compound  case  functional  remark  result
a-Si3N4 with 4.3 F/nm² and 4.3 NH/nm²  reaction N-H* + Ru(tmm)(CO)3 → N-Ru(CO)3(tmm·H)* (Ru(tmm)(CO)3 = tricarbonyl(trimethylenemethane)ruthenium), in-plane cell area 1.16 nm²  optB88-vdW//r2SCAN+rVV10  r2SCAN+rVV10 missed its lab check on barriers; its edge-sharing tetrahedra may be unusually reactive; one patch of a glass that a learned potential made; the saddle may be that of another motion; the slab has a lower form  transition-state energy relative to the adsorbed state 1.39 eV; E_TS − E(separated reactants) 0.57 eV
short-circuited Mo(110)/Hf0.5Zr0.5O2(001)/Mo(110) capacitor with a polar Pca2_1 film  abrupt-interface single-domain slab with 8 cation planes, ordered cation arrangement, film lattice imposed in plane on bcc Mo, zero of polarization at cubic fluorite, 1/2 H inserted at the top interface per topmost cation, P toward the bottom electrode  TASK on r2SCAN+rVV10 geometries  not checked against measurements  electron barrier shift ΔΦ_e at the upper interface (nonstoichiometric minus stoichiometric) -0.08 eV
diamond cubic silicon  defect pair of the carbon interstitial and a substitutional aluminum atom, charge 0, C2v symmetry, local vibrational mode: the 2nd highest of 3, shared by the defect's C and Al  RPBE at r2SCAN's lattice  -  ω_harm (64-site cell, 1 k-point) 726 1/cm
an adlayer of atomic Zn on Cu(111)  0.9 nm² cell  harmonic free energies on RPBE//rev-vdW-DF2  not checked against measurements; rough, and ignores reactions  equilibrium coverage (200 °C, under 10 Pa of Zn) 0.0 per nm²; equilibrium coverage (300 °C, under 10 Pa of Zn) 0.0 per nm²; equilibrium coverage (400 °C, under 10 Pa of Zn) 0.0 per nm²
Mo in place of one Ru atom 3.9 Å below the stepped Ru(10-15) surface  -  rev-vdW-DF2  this method missed its lab check on pure metals  E_sub (Mo replacing Ru, solid Mo and Ru as references) -0.36 eV
aqueous conversion of [In(C3H5O3)(H2O)4]²⁺ (octahedral, singlet, ligand bound by 1 alcohol OH and 1 carboxyl O, protonated at coordinated alcohol O) to [In(C3H5O3)(H2O)5]²⁺ (pentagonal bipyramidal, singlet, ligand bound by 2 carboxyl O, protonated at alcohol O)  balanced by liquid water; ligand, in any protonation state: L-lactate  PBE0-D3(BJ)/SMD//B3LYP-D4 with no outer waters  not checked against measurements  ΔG° at 25 °C 4.7 kJ/mol
loss of neutral PH3 on electron ionization of gas-phase Ni(PH3) to leave Ni⁺ and 2 free electrons  -  ωB97M-V//ωB97X-D3(BJ)  not checked against measurements; unsure, as CCSD(T) disagrees  0 K thermochemical threshold energy 8.26 eV
low-density amorphous InGaZnO4 (5.24 g/cm³)  In atom (neighbours O at 2.06, 2.07, 2.16, 2.17 and 2.25 Å; nearest metal Ga at 2.91 Å; 6.5 Å from the defect) at an O vacancy (charge +1; the missing O was bonded to 2 In and 1 Ga; nearest metals In at 2.4 Å, In at 2.5 Å, Ga at 3.1 Å, Ga at 3.1 Å and In at 3.5 Å)  LAK on r2SCAN geometries  not checked against measurements; a learned potential made the glass; the isotropic part lacks core polarization; this form is never the stable one in HSE06  isotropic hyperfine parameter a for In-115 93.0 MHz; A_min(¹¹⁵In) (hyperfine principal value of smallest magnitude) 91.0 MHz; second-strongest principal hyperfine coupling to the indium-115 nucleus 91.0 MHz; strongest principal hyperfine coupling to the indium-115 nucleus 97.0 MHz
freestanding (-111)-oriented monoclinic HfO2 (P21/c) thin film with a thickness of 6 cation layers  bare slab, 2 Sm_Hf + 1 V_O per 44 Å² cell, Sm in the 2nd cation layer  r2SCAN on r2SCAN+rVV10 geometries  the same calculation in r2SCAN+rVV10 missed its lab check  segregation energy from the film's middle (negative if favorable) -0.360 eV per Sm
amorphous In-Zn-O with In:Zn = 1:3  In atom (bonded to 6 O; to 5 O without the defect; 2.47 Å from the defect) at interstitial H (charge -1; as a hydroxyl; nearest metals Zn at 2.4 Å, In at 2.5 Å, Zn at 2.6 Å, In at 2.6 Å and Zn at 2.8 Å)  r2SCAN  not checked against measurements; a learned potential made the glass; metals trap two of the electrons, and in HSE06 such forms are almost never as stable as charge +1; includes a lasting rearrangement of the glass; without the cell's charged background, about 0.2 eV higher per unit of positive charge; with the core hole its sign may differ  initial-state In 1s core-level binding energy shift relative to the In average in the defect-free film -0.05 eV; initial-state In 1s core-level binding energy shift relative to the same atom in the defect-free structure 0.26 eV
CH2C(O)CHC(CH)O* + O* → CH2C(O)CHC(C)O* + OH* step on the (321) surface of Mo  -  optB88-vdW//rev-vdW-DF2  not checked against measurements  ΔE_r (each adsorbed species calculated separately) 0.13 eV
W on Ga's site near the interface of amorphous Al2O3 on amorphous InGaZnO4  2.4 Å into the amorphous InGaZnO4 from interface 1  TASK  one site in one model; one charge is only metastable; the glass itself may hold the carrier; the same calculation in HSE06 missed its lab check  (+3/+2) charge transition level above the a-InGaZnO4 VBM 2.53 eV
hydroxylated monoclinic HfO2(-111) with terminal and bridging OH densities of 2.3 and 2.3 nm⁻² respectively  band of the symmetric C-H stretch of CH3 bonded to N (2 modes per cell) at the reacting site after the step O-H* + SiMe2(NMe2)2 → O-SiMe2(NMe2)* + HNMe2, 1.3 nm² per periodic cell  PBEsol  not checked against measurements; the product may have lower forms  per-cell infrared absorption intensity for light polarized normal to the surface 41 km/mol
wurtzite AlN with 25% Dy on the cation sublattice  0 GPa, Al36Dy12N48 quasirandom supercell, single configuration  LDA  -  static dielectric constant perpendicular to c at fixed strain 10.11; ε_33^S (static) 12.72
otherwise clean GaAs(111)B-2×2  reaction Cl* → Cl(g) (desorption of a radical) at a surface As adatom, a neighbouring As bears nothing, 1.66 nm² cell  r2SCAN+rVV10  -  length of the As-Cl bond before it breaks 2.25 Å
α-Al2O3 (0001) surface without adsorbates  etch step SF4(g) → F (on 1 Al) + SF3 (near the surface, with no covalent bond to it), where the SF3 is held as a cation (SF4 breaking its S-F bond), A_cell = 1.37 nm²  r2SCAN+rVV10  not checked against measurements  energy of the product state with respect to the non-interacting reactants -1.99 eV
BiAlO3 crystallized in a perovskite lattice  R3c, fully optimized at zero pressure, pseudocubic axes ordered a ≤ b ≤ c, single-domain fixed-cell response at 0 K  LDA  not checked against measurements; the cell is polar, so this may be a frozen ferroelectric's response  min. principal dielectric constant (static) 34.9; middle eigenvalue of ε_static 64.3; largest principal static dielectric constant 64.6
amorphous InGaZnO_x (In/Ga/Zn molar ratio 2/1/2)  O atom (bonded to 1 In, 1 Ga and 2 Zn; 2.48 Å from the defect) at an O vacancy holding one H (charge +1; as H on metal; the missing O was bonded to 2 In and 2 Zn; nearest metals Zn at 1.8 Å, Zn at 1.9 Å, In at 2.2 Å, In at 2.6 Å and Ga at 3.4 Å)  LAK on r2SCAN geometries  such values missed their lab check; a learned potential made the glass; the sign means little, as η is near 1  ¹⁷O quadrupolar coupling constant C_Q -1.94 MHz
gas-phase oxidative addition Ir(EtCp) + CH4 → IrH(EtCp)(CH3)  -  r2SCAN-D4 on a saddle from the learned potential OrbMol-v2  not checked against measurements; DFT didn't confirm this saddle; strong spin-orbit coupling is left out  transition-state electronic energy relative to the separated reactants (triplet path, step 1 of 2) 7.7 kJ/mol
wurtzite GaN with Sc on 41.7% of the cation sites, with the dopants filling whole columns along c  stress-free, Ga28Sc20N48 cell  PBEsol  -  lattice parameter a 3.334 Å; lattice parameter c 5.163 Å
AlN, layered hexagonal, buckling suppressed by constraint, cation-site dopants Mg (4.17%) and Zr (4.17%)  0 GPa, Al44Mg2Zr2N48 quasirandom supercell, single configuration  r2SCAN+rVV10  -  effective CN of Al 4.6; mean bond distance of Al to its bonded neighbours 1.950 Å; effective CN of Mg 4.9; mean bond distance of Mg to its bonded neighbours 2.076 Å; effective CN of Zr 4.9; mean bond distance of Zr to its bonded neighbours 2.087 Å
acac* + H2O* → Hacac* + OH* on Rh(111)  Hacac: acetylacetone (enol), acac: acetylacetonate  r2SCAN+rVV10//rev-vdW-DF2  the same calculation in rev-vdW-DF2 missed its lab check; the saddle is mainly another motion than the bond's breaking; the slab's lower magnetic state isn't used  reaction barrier referenced to the separately adsorbed reactants 0.24 eV
gaseous SiMe(SH)  name: methyl(sulfanyl)silicon  ωB97M-V//ωB97X-D3(BJ)  -  energy of the optimised cation relative to the vertically ionised molecule -0.40 eV; ΔE for anion relaxation from the neutral equilibrium structure -0.21 eV
bare CoSi2(111) slab whose topmost trilayer is Si–Co–Si  surface Si atom (bonded to 3 Co and 2 Si, and to Cl and Zr of the adsorbate; level with the adsorbate-free surface's top heavy atom; one of 2 alike) beside intact adsorbed ZrCl4, coverage 0.91 × 10¹⁴ cm⁻²  r2SCAN ΔSCF on r2SCAN+rVV10 geometries  its lab check passed, but had no case like this; at best metastable, as a reacted form is lower  Si 2p3/2 core-level binding energy relative to E_F (calibrated against one experimental peak) 99.44 eV; XPS chemical shift of Si 2p3/2 from the substrate component 0.05 eV; Si 2p3/2 initial-state shift vs. the substrate line 0.14 eV; final-state (screening) contribution to the Si 2p3/2 binding energy shift from the substrate line -0.09 eV